According to r²SCAN, interstitial N next to interstitial O in 4H-SiC [P63mc] (4H polytype, charge +1, Cs symmetry, atom: the defect's O, with 1 C and 2 Si as neighbours) has an Einstein frequency along the stiffest axis (all other atoms fixed) of 957 1/cm, an Einstein-oscillator wavenumber ν̃_E for one atom vibrating along its second-stiffest axis in an otherwise rigid lattice of 670 1/cm and an Einstein wavenumber along the softest principal axis (all other atoms fixed) of 298 1/cm.

At the RPBE//rev-vdW-DF2 level, the reaction BHOH* → BH* + OH* on Mo(111) (remark: not checked against measurements) shows a reaction energy E_rxn, non-interacting separate adsorbates of -0.16 eV.

According to rev-vdW-DF2//r2SCAN+rVV10, the etch step (*O)3SiH + HF(g) + NH3(g) → (*O)2SiHF + *OH + NH3(g) (HF breaking the Si-O back bond, with NH3 as the proton's relay) on α-cristobalite SiO2(101) with 4.9 Si-H per nm² (1.63 nm² cell) (remark: not checked against measurements) has a co-adsorption energy of the two reactant molecules (negative if bound) of -0.89 eV, an overall reaction energy (isolated reactants to isolated products) of 0.15 eV, an energy of reaction for the most favourable site examined, with reactants and products at infinite separation of -0.34 eV and a ΔE (separated reactants → adsorbed products) of -0.45 eV.

According to r²SCAN, an O atom (bonded to 2 In and 1 Zn; to 3 In and 1 Zn without the defect; 2.72 Å from the defect) at interstitial H (charge -1; as a hydroxyl; nearest metals Zn at 2.5 Å, In at 2.5 Å, In at 2.7 Å, Zn at 2.7 Å and Zn at 2.8 Å) in amorphous InGaZnO4 (cooled at 270 K/ps) (remark: such values missed their lab check; a learned potential made the glass; the structure isn't a minimum in HSE06; it may ionize in a larger cell; metals trap two of the electrons, and in HSE06 such forms are almost never as stable as charge +1; includes a lasting rearrangement of the glass; the sign means little, as η is near 1) has a ¹⁷O C_Q of -2.79 MHz and an EFG asymmetry parameter η of 0.97.

According to rev-vdW-DF2, a 3-atom Au cluster on Si(100)-(2×1), with one H on each dimer atom (lowest form found, including any reaction with the surface) (remark: the same calculation in r2SCAN+rVV10 missed its lab check; it reacts with the surface, and a lower structure may well be missing) has an energy gain per atom on clustering of isolated adatoms (positive if clustering is favorable) of 0.41 eV, a formation energy per atom relative to the bulk metal of 0.81 eV and an average energy per atom needed to remove all atoms of the cluster from the surface to vacuum as free atoms of 2.56 eV.

According to rev-vdW-DF2, CH3N(CH)NH2 adsorbed on Ru(0001) (remark: this method missed its lab check) has a formation energy referenced to gas-phase CH4, NH3 and H2 of 2.14 eV.

At the r²SCAN level, the hydrogen–hydrogen complex (H_i–H_i) in polar orthorhombic HfO2 [Pca2_1] (charge 0, C1 symmetry, local vibrational mode: the 4th highest of 4, mainly a rattling of the whole H2 molecule) shows a KE(H)/KE(mode) for one of the defect's two H atoms of 0.66 and a modal KE fraction on the other defect H of 0.24.

At the harmonic transition-state theory on r2SCAN+rVV10//rev-vdW-DF2 level, the reaction of adsorbed W(OH) with adsorbed H to give adsorbed W and adsorbed H2O on the (110) surface of tungsten (remark: the same calculation in rev-vdW-DF2 missed its lab check on barriers; the saddle is only one stage's, and another may be higher; DFT didn't follow the whole path) shows a 200 °C forward rate constant per site at unit coverages, log10(k/s⁻¹) of -10.5, a 300 °C forward rate constant per site at unit coverages, log10(k/s⁻¹) of -6.2, a 400 °C forward rate constant per site at unit coverages, log10(k/s⁻¹) of -3.2 and a base-10 logarithm of the per-site reverse rate constant in s⁻¹ at 300 °C and unit coverages of 9.1.

At the ωB97M-V/C-PCM//B3LYP-D4 level, the rupture of the Si–N linkage of Si(NHSiH3)3–NH2 (a molecular model of silicon nitride) by H3PO4 and H3O⁺ acting together in water (3 further explicit waters, etchant at 1 mol/L, its parts already together, associative path) (remark: this method missed its lab check; in ωB97M-V/SMD it lies below a neighboring minimum, so is no barrier from that side) shows a ΔG of TS1 for Si-O bond formation at 25 °C with respect to the separate reactants of -6.8 kJ mol⁻¹.

At the r2SCAN-D4//ωB97X-D3(BJ) level, the MoCl3Br + Br⁺ + 2e⁻ channel in the electron ionization of gas-phase MoCl3Br2 (remark: not checked against measurements) shows a thermodynamic threshold energy at 0 K of 13.29 eV.

According to LAK on r2SCAN geometries, an In atom (bonded to 6 O at 2.04 to 2.62 Å) in a-InGaZnO (In:Ga:Zn = 2:2:1) (defect-free, quenched sample 6) (remark: such values missed their lab check, which had only other elements; a learned potential made the glass) has a ¹¹⁵In quadrupolar coupling constant C_Q of 248 MHz.

According to optB88-vdW//r2SCAN+rVV10, WCl5 adsorbed on a full inhibitor layer of acetylacetone (enol) (bound by Hacac + OH* → C5H7O2* + H2O; 3.6 per nm²) on amorphous Al2O3 with 7.2 OH per nm² (1.11 nm² cell) (remark: not checked against measurements; one patch of a glass that a learned potential made; the slab has a lower form) has a molecular adsorption energy (negative if bound) of -0.90 eV.

According to LAK + Boltzmann transport with a constant mean free path, B2 LuIr [Pm-3m] (r2SCAN structure) (remark: the same calculation in r2SCAN missed its lab check; the mean Hall coefficient's sign depends on the scattering that is assumed) has an initial slope dρ_H/dB of the ordinary Hall resistivity at 295 K (negative if electron-like) of 0.610 ×10⁻¹⁰ m³/C.

At the BEEF-vdW on rescaled rev-vdW-DF2 geometries level, Al/Ni-terminated NiAl(110) with one Ni atom 2.1 Å below the surface replaced by Ir (remark: the same calculation in rev-vdW-DF2 missed its lab check on pure metals) shows an Ir-for-Ni substitutional energy E_subst (reference states: pure solid Ir, pure ferromagnetic solid Ni) of -0.42 eV and an energy of the impurity at this site relative to the same kind of site 4.2 Å deep (negative means more stable here) of 0.00 eV.

At the HSE06 on r2SCAN geometries level, a Ga atom (bonded to 5 O; 3.67 Å from the defect) at an O vacancy (charge 0; the missing O was bonded to 1 In and 2 Ga; nearest metals Ga at 1.3 Å, Ga at 1.7 Å, In at 2.5 Å, Ga at 3.1 Å and Ga at 3.4 Å) in a-InGaZnO (In:Ga:Zn = 1:4:1) (remark: such values missed their lab check; a learned potential made the glass) shows a ⁷¹Ga quadrupole coupling C_Q (eQV_zz/h) of -18.2 MHz.

At the HSE06 level, interstitial O in amorphous In-Zn oxide (In:Zn = 2:1) (at a site where it rests at charge 0 as a peroxide ion, with O bonded to In at 2.21 Å, In at 2.27 Å, In at 2.27 Å, and O bonded to In at 2.09 Å, In at 2.36 Å, In at 2.64 Å, Fermi level at the conduction band minimum, against ½O2) (remark: a learned potential made the glass; not checked against measurements, and a related check on crystals missed; a single hole may be bound too weakly; one site in one model) shows a defect formation energy, q = -1 of 0.62 eV.